First-principles data

At the r²SCAN+rVV10 level, the (110) surface plane of tetragonal MgSc$_2$Fe in P4/mmm (4.4 Å thick film) shows a workfunction of 3.5 eV. According to DFT-PBEsol, the (101) surface plane of tetragonal Ta$_4$Ir$_5$Zn in P4/mmm (11.4 Å thick film) has a workfunction of 4.4 eV. According to r²SCAN+SOC, the (110) surface of Ta3Mo3C4 in P4mm (8.8 Å film) has a workfunction of 3.9 eV. According to GAM, the (010) surface plane of monoclinic MoAs$_2$ (molybdenum diarsenide) in C2/m (8.2 Å thick film) has a workfunction of 4.4 eV. According to DFT-HSE06, the (11$\bar{2}$0) surface plane of trigonal MgScCu$_2$Ga$_2$ in P$\bar{3}$m1 (6.4 Å thick film) has a workfunction of 4.4 eV. At the DFT-HSE06 level, the (110) surface plane of tetragonal Nb$_3$Ir$_4$Zn in P4/mmm (8.1 Å thick film) shows a workfunction of 4.6 eV. At the DFT-HSE06 level, the (110) surface plane of cubic CaZn in Pm$\bar{3}$m (5.1 Å thick film) shows a workfunction of 3.1 eV. According to DFT-HSE06, the (010) surface plane of monoclinic Mg$_2$Pd$_3$Zn$_4$ in C2/m (7.8 Å thick film) has a workfunction of 4.0 eV. According to OFR2, the (101) surface plane of tetragonal Ir$_2$PdGa$_3$ in P4/mmm (14.0 Å thick film) has a workfunction of 4.3 eV. According to DFT-PBEsol, an I atom occupying a Se lattice site (site 3 of 3) in a sheet of VPtSe3Te (16.7% I) has a workfunction of 4.8 eV. According to HISS, a thin (110)-oriented layer of Y$_4$PtIn$_3$ (~10 Å thick, indexed on the ordered crystal's axes) (remark: doubtful: this k-mesh is coarse for a metal) has a workfunction of 3.5 eV. According to DFT-PBEsol, the (110) surface plane of orthorhombic Y$_3$Cu$_2$ in Cmmm (12.7 Å thick film) has a workfunction of 3.3 eV. According to DFT-r2SCAN, the (110) surface plane of tetragonal Fe$_2$PtPdNi$_2$ in P4/mmm (11.1 Å thick film) has a workfunction of 4.7 eV. At the DFT-HSE06 level, the (100) surface plane of tetragonal LaIrRhSb$_2$ in P4/nmm (9.1 Å thick film) shows a workfunction of 4.1 eV. According to DFT-r2SCAN, the (110) surface plane of tetragonal CrIr$_2$Zn in P4/mmm (7.7 Å thick film) has a workfunction of 5.0 eV. According to HISS+SOC, the (101) surface plane of tetragonal Pt$_4$Ag in I4/m (9.9 Å thick film) has a workfunction of 5.1 eV. At the DFT-HSE06 level, a thin (110)-oriented layer of MgAuSb (around 11 Å in thickness, indices relative to the ordered structure's axes, outermost Mg exchanged for Cd) (remark: doubtful) shows a workfunction of 4.4 eV. At the DFT-r2SCAN level, the (111) surface plane of L12 Cu$_3$Zn (4.2 Å thick film) (remark: doubtful) shows a workfunction of 4.5 eV. According to r²SCAN+D3(BJ)-ATM, the (110) surface of YScCu in I4mm (7.0 Å film) has a workfunction of 3.0 eV. According to DFT (LDA), the (001) surface of LaAs2 in P21/c (5.1 Å film) (remark: doubtful) has a workfunction of 3.5 eV. According to optB88-vdW, the (100) surface plane of tetragonal PdZn$_3$ in I4/mmm (5.5 Å thick film) has a workfunction of 4.5 eV. At the DFT-PBEsol level, the (100) surface plane of tetragonal RuRh$_4$Pt$_4$ in I4/mmm (16.3 Å thick film) shows a workfunction of 4.9 eV. At the vdW-DF-C09 level, the (10$\bar{1}$1) surface plane of rhombohedral Ag$_5$Al$_2$ in R$\bar{3}$m (7.5 Å thick film) (remark: doubtful: the cells may differ in a second way, such as a distortion that only some of them made, so their differences needn't come from the stated change) shows a workfunction of 4.3 eV. According to DFT-r2SCAN, a (010) film of TiPd (about 11 Å thick (on the ordered crystal's own axes), with Ni for the outermost Pd) has a workfunction of 4.1 eV. According to DFT-HSE06, the (001) surface of Pd3Se4 in C2/m (11.1 Å film) has a workfunction of 5.5 eV. According to DFT-r2SCAN, the (110) surface of Co2NiCu2 in I4mm (5.2 Å film) has a workfunction of 4.6 eV. At the DFT (LDA) level, the (10-10) surface of LaY2In6 in P6/mmm (22.1 Å film) shows a workfunction of 4.3 eV. At the optPBE-vdW level, the (100) surface plane of tetragonal Cu$_8$Se in I4/mmm (11.7 Å thick film) (remark: doubtful: the cells may differ in a second way, such as a distortion that only some of them made, so their differences needn't come from the stated change) shows a workfunction of 5.1 eV. At the DFT-r2SCAN level, a thin (010)-oriented layer of Zr$_2$PtGe (around 8 Å in thickness, indices relative to the ordered structure's axes, outermost Pt exchanged for Au) shows a workfunction of 3.8 eV. At the DFT-r2SCAN level, a (10-10) film of Zr6PdSe2 (about 13 Å thick (on the ordered crystal's own axes), with Sn for the outermost Zr) shows a workfunction of 4.4 eV. According to DFT (LDA), a thin (111)-oriented layer of Y$_2$FeGa$_6$ (~15 Å thick, indexed on the ordered crystal's axes) has a workfunction of 4.2 eV. According to DFT-r2SCAN, the (100) surface of TaRhNiZn in I-4m2 (7.7 Å film) has a workfunction of 4.6 eV.